First-principles data

Crystal; Space group; Case; Functional; Remark; Result
RhCl(CO)2 adsorbed on Al/Rh-terminated RhAl(110) precovered with 5.9 CH3 per nm²; -; 1.01 nm² cell; RPBE//rev-vdW-DF2; "the same calculation in rev-vdW-DF2 missed its lab check on clean surfaces; it may split as it lands; an adsorbed state may be short-lived"; change in adsorption energy from the clean surface (positive if weaker) 1.17 eV
single hydrogen atom substituted into the rhodium lattice 1.2 Å beneath the (110) face; -; vacancy formation included, H at the side of the vacancy; BEEF-vdW on rescaled rev-vdW-DF2 geometries; the same calculation in rev-vdW-DF2 missed its lab check on pure metals; "substitution energy (H taken from gaseous ½ H2, Rh returned to solid Rh) 1.16 eV; segregation energy (from the like site 5.2 Å deep, negative if this site is favored) -0.51 eV"
N vacancy near the pseudomorphic Al₀.₂₅Ga₀.₇₅N/GaN(0001) interface; -; 6.2 Å into the GaN from interface 2, the N face, (000-1), of GaN against Al0.25Ga0.75N, total charge +1, reaction: the N vacancy + H2 → 2 H on its cations; HISS; "one path at one site in one model; not checked against measurements"; "forward barrier 0.18 eV; reverse barrier 2.16 eV; reaction energy (final less initial state) -1.98 eV"
reaction 4 HfCpCl3(g) + 4 SiH2I2(g) → HfSi2(s) + 3 HfCl4(g) + 2 SiI4(g) + 10 C2H2(g) + 4 H2(g); -; -; r2SCAN+rVV10//rev-vdW-DF2; this method missed its lab check, putting depositions too far uphill; "electronic reaction energy 26.31 eV; reaction free energy with each gas at 1 bar (200 °C) 17.49 eV; reaction free energy with each gas at 1 bar (300 °C) 15.88 eV; reaction free energy with each gas at 1 bar (400 °C) 14.26 eV"
w-AlN; -; S–Li defect pair (S(N)–Li(Al)), charge +2, spin 3/2, about C3v symmetry, nucleus: Al with 3 N at 1.85 to 1.86 Å and 1 S at 2.27 Å, 3.21 Å from the atom with the most spin, mean of 3 alike; r2SCAN on HSE06 geometries; "the ground state is unsure; the isotropic part lacks core polarization"; "isotropic ²⁷Al hyperfine coupling a 0.49 MHz; axial ²⁷Al hyperfine coupling b (A∥ = a + 2b) 0.57 MHz"
V_O complex with 2 N replacing 2 neighboring O, near the a-Al₂O₃/a-InGaZnO₄ interface; -; 6.4 angstroms inside the InGaZnO₄ (amorphous) from interface 1; r²SCAN; "one site in one model; a metastable level in HSE06; the glass itself may hold the carrier; includes a wider rearrangement of the stack; an unsure charge correction; the same calculation in HSE06 missed its lab check"; transition level above valence band of amorphous InGaZnO4 (+3/+2) 1.41 eV
non-crystalline In-Zn oxide of metal composition In:Zn = 1:3; -; O atom (bonded to 1 In and 3 Zn at 2.01 to 2.13 Å), pristine structure from quench run 5; r2SCAN with semicore states; "such values missed their lab check; a learned potential made the glass; the sign means little, as η is near 1"; quadrupole coupling C_Q of ¹⁷O 1.29 MHz
bare Ni(111) surface; -; ordered monolayer of the alcohol C4H10O (R-OH → RO* + ½ H2, R = butyl), 4.81 molecules/nm², 1 per cell; rev-vdW-DF2; "this kind of calculation missed its lab check; such changes were mostly too negative"; change in work function on coating -2.22 eV
MnCl2(10-14); -; reaction Mn* + 2 Cl* + CH3COOH(g) → Mn vacancy + MnCl(CH3COO)(g) + HCl(g) at a top Mn atom (originally bonded to 5 Cl), 1.58 nm² cell; rev-vdW-DF2//r2SCAN+rVV10; r2SCAN+rVV10 missed its lab check on which materials etch; overall reaction energy per atom removed 2.51 eV
wurtzite AlN with Li on 8.33% of the cation sites and Ti on 16.7% of the cation sites; -; stress-free, one quasi-random Al36Ti8Li4N48 cell, uniform polarization reversal through the layered hexagonal structure; LDA; not checked against measurements; "switching barrier 57.2 meV per formula unit; energy of the reversed state relative to the start, with the dopants left in place -2.1 meV per formula unit; spontaneous polarization (half the charge switched along c) 128.5 μC/cm²"
bare RuAl(110); -; ordered monolayer of the phosphonic acid C6H2F5O3P (R-PO(OH)2 → RPO3H* + ½ H2, R = pentafluorophenyl), 2.66 molecules per nm², 1 per cell; optB88-vdW on rev-vdW-DF2 geometries; "not checked against measurements; r2SCAN+rVV10's magnetism here may be an artefact"; reaction energy per molecule (from the uncoated surface and the gas, negative if favourable) -2.33 eV
abstraction reaction SnCl₂ + CH₃ → SnCl + CH₃Cl in the gas phase; -; -; transition-state theory with Eckart tunneling on ωB97M-V//ωB97X-D3(BJ); -; "log10 of the reaction probability per collision (100 °C, high-pressure limit) -14.0; log10 of the reaction probability per collision (200 °C, high-pressure limit) -11.8; log10 of the reaction probability per collision (300 °C, high-pressure limit) -10.4; log10 of the reaction probability per collision (400 °C, high-pressure limit) -9.3"
reaction of Nb(NH₂)F₄ with NH₃ to form Nb(NH₂)₂F₃ and HF in the gas phase; -; -; transition-state theory with Eckart tunneling on r2SCAN-D4//ωB97X-D3(BJ); the same calculation in ωB97M-V missed its lab check on rates; "log10 of the rate constant in cm³ molecule⁻¹ s⁻¹ (100 °C, high-pressure limit) -22.0; log10 of the rate constant in cm³ molecule⁻¹ s⁻¹ (200 °C, high-pressure limit) -20.1; log10 of the rate constant in cm³ molecule⁻¹ s⁻¹ (300 °C, high-pressure limit) -18.8; log10 of the rate constant in cm³ molecule⁻¹ s⁻¹ (400 °C, high-pressure limit) -17.9"
ordered Hf₀.₅Zr₀.₅O₂; #7; Sb-for-Hf substitution (Sb(Hf)), μ_tot(q = -4) = 1 μB, μ_tot(q = -5) = 0 μB; HSE; "one charge is never the lowest (negative U); the same atoms are lower as another defect; an unsure charge correction; such values missed their lab check"; "relaxation energy (charge -4, from the geometry of charge -5) 1.26 eV; Huang Rhys factor (charge -4, from the geometry of charge -5) 49; effective phonon energy (charge -4, along the -4/-5 configuration coordinate) 21 meV; relaxation energy (charge -5, from the geometry of charge -4) 1.11 eV; Huang Rhys factor (charge -5, from the geometry of charge -4) 38; effective phonon energy (charge -5, along the -4/-5 configuration coordinate) 24 meV"
a 5-atom Sn cluster on Ag(111); -; lowest form found, unreacted with the surface; GGA-PBEsol; the same calculation in r2SCAN+rVV10 missed its lab check; "binding energy per atom against isolated adatoms (positive if bound) 0.61 eV; energy to detach one atom as an isolated adatom 0.72 eV; energy to split into adsorbed clusters of 3 and 2 atoms 0.84 eV"
PtAl₂; #225; cubic fluorite, constant equitriaxial tension of 2 GPa plus stretching along [111], other σ components relaxed, Δσ and Δε taken from the equitriaxial state; r²SCAN; past the first instability in r2SCAN; "distance between the Pt-Al neighbours that the load stretches most (at 32.5% tensile strain) 3.299 Å; distance between the Pt-Al neighbours that the load stretches most (at 35% tensile strain) 3.388 Å"
gaseous W(CO)5(thf); -; name: pentacarbonyl(tetrahydrofuran)tungsten; ωB97X-D3(BJ); -; zero-point energy 4.387 eV
amorphous oxide with a metal composition of In:Ga:Zn = 1:4:1; -; "O atom (bonded to 3 Ga; 2.57 Å from the defect) at an O vacancy holding two H (charge +2; as one H on metal and a hydroxyl; the missing O was bonded to 1 In, 1 Ga and 1 Zn; nearest metals Ga at 2.1 Å, Zn at 2.2 Å, In at 2.7 Å, Ga at 2.8 Å and Zn at 3.1 Å)"; LAK on r2SCAN geometries; "such values missed their lab check; a learned potential made the glass"; quadrupole coupling C_Q of ¹⁷O 4.23 MHz
the gas-phase dissociative ionization e⁻ + Y(NH2)(OEt)2 → Y(OEt)2⁺ + NH2 + 2 e⁻; -; -; B2GP-PLYP-D3(BJ)//ωB97X-D3(BJ); not checked against measurements; thermochemical threshold energy at 0 K 9.36 eV
SiH₃N(CH₃)₂* dissociation into SiH₂N(CH₃)₂* and H* on the Si-terminated (112) surface of tetragonal MoSi₂ with 19.4 preadsorbed Mo atoms per nm²; -; 1.24 nm² surface supercell; harmonic transition-state theory on rev-vdW-DF2; "this method missed its lab check on clean surfaces' barriers; the surface itself rearranges; the layer rearranges into a lower form than its reference; an adsorbed state may be short-lived; it may split as it lands; the barrier may be far too high, as the top wasn't joined to the reactant; no saddle, as the path falls straight to the products; may be too fast, as any rise to the separated fragments isn't counted; further bonds break past the saddle"; "log10 of the forward rate constant in s⁻¹ (200 °C) 9.3; log10 of the forward rate constant in s⁻¹ (300 °C) 10.0; log10 of the forward rate constant in s⁻¹ (400 °C) 10.4"
silicon vacancy close to the Si(111)/Si₃N₄ interface; -; site with 4 bonded Si neighbours, 1.7 Å into Si from interface 1; HSE; "one site in one model; one charge is only metastable; the defect moves or rebonds away from this site; this method missed its lab check; includes rebonding"; mass-weighted displacement ΔQ between the charge states (0/-2) 14.0 amu^½ Å
HfSiO₄; #141; Y–Ti defect pair (Y(Hf)–Ti(Hf)), charge 0, spin 1/2, about C1 symmetry, nucleus: Hf with 8 O at 2.08 to 2.69 Å, 4.74 Å from the atom with the most spin; HSE; -; net spin on the atom (in its Voronoi cell) 0.001 electrons
B substituted at the W position in non-crystalline W₅₀Si₂₀N₃₀; -; mean of the per-site values; PBEsol on r2SCAN geometries; "not checked against measurements; a learned potential made the glass; some hops don't start from their lowest state; the glass settled further at some sites; sites were chosen for an easy hop of the host's atom"; barrier to hop into a neighbouring W vacancy 1.60 eV
4H-SiC; P63mc; F on C's site next to a vacancy of C, on the hexagonal site of C and the quasi-cubic site of C, net spin 1 μB at charge +2 and 0 μB at charge +1, in a metastable form at charge +2; HSE; "it has rearranged away from the named sites; such values missed their lab check"; emission width at 0 K (electron capture at charge +2) 0.36 eV